Relaxed structures from a DFT study of these cases:
- bulk polar (Pca21) Hf0.5Zr0.5O2; ordered alloy, stress-free
- bulk fcc Ni; stress-free
- a shorted capacitor of polar (Pca21) Hf0.5Zr0.5O2 (001) between Ni(111) electrodes; 8 cation planes thick, ordered alloy, fcc Ni strained to fit the film, abrupt single-domain model

They can include metastable forms, forms that only their symmetry keeps from distorting, and reference structures, such as a clean host or a free molecule. Many lattices were held, and may come from another functional. Learned potentials proposed many of the starting structures, and made any amorphous part.

A periodic stack of film and electrode (24 Hf, 75 Ni, 96 O and 24 Zr atoms, net moment 51.6 μB), relaxed in r2SCAN+rVV10 with its third lattice vector free:
219
Lattice="5.2469 5.0351 0 -5.2423 10.0702 0 -2.5117 4.5571 30.5874" pbc="T T T"
Hf 5.022 4.949 0.005
Hf -0.279 5.002 0.133
Zr 2.431 7.734 0.101
Hf -0.145 9.971 0.08
O 0.704 1.634 0.615
O -1.974 6.005 0.66
O 3.346 6.018 0.714
O -1.864 11.073 0.747
O 0.726 11.693 0.729
O 0.683 6.668 0.788
O 1.34 4 1.137
O -3.885 9.105 1.22
O -1.241 13.659 1.213
O -1.25 8.62 1.266
O 1.341 9.069 1.339
O -1.299 3.615 1.351
Hf 0.141 2.615 2.519
Zr 2.749 5.005 2.505
Hf 0.15 12.698 2.516
Zr -2.503 5.004 2.619
Hf 0.14 7.67 2.582
Zr -2.471 10.017 2.557
O -0.717 5.957 3.222
O 4.533 5.962 3.203
O -3.344 6.729 3.228
O 1.91 6.705 3.229
O -0.698 11.008 3.243
O -3.343 11.739 3.177
O 1.177 4.014 3.737
O -1.407 3.595 3.826
O -1.406 8.644 3.805
O -4.056 9.053 3.775
O 1.199 9.055 3.833
O -1.421 13.686 3.754
Hf -0.196 4.957 5.074
Zr -2.828 7.672 5.095
Zr 2.428 7.666 5.106
Hf -0.201 10.009 5.095
Zr -2.817 12.701 5.058
Hf -0.202 15.036 5.058
O -1.973 5.926 5.703
O 3.281 5.93 5.719
O 0.638 6.686 5.741
O -1.978 10.971 5.711
O -4.602 11.725 5.72
O 0.649 11.724 5.754
O -1.254 3.6 6.341
O 1.349 4.01 6.301
O -1.26 8.631 6.335
O 1.342 9.048 6.343
O -3.908 9.058 6.32
O -1.254 13.658 6.309
Hf 0.143 2.64 7.595
Zr -2.481 4.984 7.615
Zr 2.764 4.981 7.602
Hf 0.143 7.679 7.606
Zr -2.484 10.017 7.612
Hf 0.141 12.717 7.601
O -3.325 6.73 8.224
O 1.922 6.723 8.223
O -3.326 11.759 8.228
O -0.699 5.955 8.256
O -0.699 10.99 8.251
O -0.694 16.024 8.252
O 1.199 4.022 8.846
O -1.398 13.669 8.85
O -1.397 3.596 8.857
O -1.398 8.636 8.857
O -4.043 9.059 8.854
O 1.203 9.057 8.862
Hf -0.203 4.969 10.124
Zr -2.82 7.667 10.133
Zr 2.423 7.671 10.135
Hf -0.201 10.003 10.126
Zr -2.824 12.705 10.13
Hf -0.2 15.041 10.122
O -1.991 5.911 10.724
O 3.258 5.913 10.729
O -1.989 10.952 10.731
O 0.628 11.748 10.749
O 0.632 6.709 10.751
O -4.613 11.742 10.758
O -1.265 3.586 11.384
O 1.334 4.023 11.383
O -1.261 8.623 11.383
O -3.91 9.061 11.381
O 1.337 9.061 11.384
O -1.264 13.661 11.387
Hf 0.16 7.675 12.641
Zr -2.477 10.026 12.645
Hf -5.091 12.713 12.64
Hf 0.155 12.713 12.629
Zr -2.471 15.065 12.645
Zr -2.467 4.987 12.652
O -0.642 5.895 13.188
O -3.288 6.772 13.187
O 1.979 6.774 13.191
O -0.657 10.947 13.206
O -3.289 11.804 13.214
O -0.65 15.974 13.223
O -1.362 3.572 13.918
O -1.381 8.611 13.905
O -4.023 9.069 13.918
O 1.232 9.083 13.911
O -1.374 13.643 13.938
O -4.013 14.111 13.925
Hf -0.214 4.987 15.13
Zr -2.852 7.666 15.145
Hf -0.23 10.008 15.11
Hf -0.226 15.029 15.133
Zr 2.411 7.699 15.166
Zr -2.834 12.724 15.167
O -2.062 5.838 15.506
O 0.545 6.832 15.509
O -2.062 10.903 15.57
O -4.686 11.8 15.638
O 0.54 11.824 15.601
O -2.034 15.945 15.605
O -1.348 8.616 16.438
O -1.319 3.578 16.452
O -4.021 9.113 16.478
O 1.237 9.173 16.464
O -3.959 14.14 16.477
O -1.338 13.678 16.564
Hf 0.125 7.631 17.486
Hf -5.093 12.689 17.549
Zr -2.449 5.04 17.553
Zr -2.508 10.053 17.562
Hf 0.168 12.618 17.564
Zr -2.543 15.197 17.608
O -0.475 5.748 17.737
O 2.07 7.071 17.718
O -3.114 6.923 17.777
O -0.649 10.824 17.915
O -3.272 11.874 17.899
O -0.67 15.955 18.13
Ni -0.049 5.937 19.742
Ni 1.824 7.593 19.693
Ni -0.189 14.754 19.692
Ni -2.497 6.747 19.781
Ni -3.633 11.46 19.846
Ni -1.721 4.239 19.947
Ni -0.655 8.354 19.933
Ni -1.165 10.736 19.862
Ni -6.248 11.989 19.907
Ni -1.956 13.124 19.921
Ni -3.049 9.071 19.959
Ni 1.159 9.949 19.952
Ni -4.526 13.728 19.958
Ni 0.433 12.476 20.09
Ni -2.813 15.325 20.108
Ni -1.375 5.728 21.843
Ni 0.407 7.376 21.82
Ni -2.036 8.063 21.894
Ni -4.463 8.797 21.927
Ni 2.142 9.037 21.88
Ni -0.282 9.743 21.927
Ni -2.688 10.443 21.875
Ni -5.112 11.11 21.862
Ni 1.463 11.41 21.923
Ni -0.978 12.104 21.944
Ni -3.393 12.805 21.897
Ni -5.896 13.404 21.897
Ni -1.594 14.452 21.906
Ni -4.21 15.135 21.94
Ni -2.412 16.796 21.904
Ni -2.725 5.425 23.877
Ni -0.967 7.098 23.877
Ni -3.421 7.774 23.894
Ni 0.778 8.778 23.896
Ni -1.671 9.458 23.891
Ni -4.116 10.148 23.876
Ni 0.079 11.13 23.921
Ni -2.37 11.812 23.902
Ni -4.811 12.495 23.872
Ni -0.618 13.492 23.906
Ni -3.067 14.185 23.881
Ni -5.545 14.834 23.885
Ni -1.328 15.85 23.873
Ni -3.785 16.51 23.907
Ni -2.035 18.189 23.877
Ni -3.062 9.172 25.847
Ni -6.227 12.192 25.849
Ni -1.704 4.501 25.866
Ni 0.096 6.145 25.937
Ni -2.362 6.837 25.888
Ni 1.851 7.825 25.885
Ni -0.59 8.502 25.869
Ni 1.128 10.209 25.932
Ni -1.29 10.838 25.929
Ni -3.775 11.52 25.869
Ni 0.429 12.526 25.894
Ni -2.042 13.203 25.862
Ni -4.487 13.883 25.854
Ni -0.283 14.874 25.855
Ni -2.724 15.563 25.958
Ni -1.928 8.195 27.826
Ni -4.487 8.942 27.814
Ni -2.796 10.626 27.841
Ni -5.175 11.215 27.802
Ni -3.524 12.88 27.83
Ni -5.926 13.604 27.779
Ni -1.3 5.9 27.866
Ni 0.484 7.454 27.897
Ni 2.196 9.305 27.855
Ni -1.036 12.274 27.855
Ni -1.659 14.599 27.898
Ni -0.161 9.978 28.011
Ni 1.521 11.672 27.996
Ni -4.145 15.216 28.041
Ni -2.331 16.881 27.983
O -1.701 9.636 29.056
O 0.891 8.704 29.318
O -3.859 8.066 29.431
O -6.971 13.148 29.378
O -1.411 13.387 29.426
O -4.168 13.773 29.419
Zr -5.342 12.299 30.528
Zr -0.04 7.147 30.573
